First-principles data

ZrWS4 (P-6m2)
functional: DFT (LDA)
volume: 19 Å3/atom